| formula | case | method | remark | Bader charge of the Hf atom [e] | total Bader charge of the ligands [e] | outward displacement of the Hf atom [Å] | length of the Hf atom's shortest bond to the surface [Å] | number of the Hf atom's remaining bonds to the surface |
|---|---|---|---|---|---|---|---|---|
| amorphous HfO2 with 6.7 F/nm² | top Hf atom (originally bonded to 5 F and 1 O) carrying 1 HCOO (the surface has 1 F fewer), 1.19 nm² cell | r2SCAN+rVV10 | one patch of a glass that a learned potential made; the surface is metastable, as it has a lower form | 2.78 | -0.69 | 0.07 | 1.94 | 4 |